Computed values

r2SCAN gives the (01-12) surface of InCrO3 [R3c] (remark: may be polar) a surface energy γ of 1.56 J m-2.
r2SCAN gives Fe2SiO4 [R3m] a total magnetic moment per atom of 1.14 μB per atom.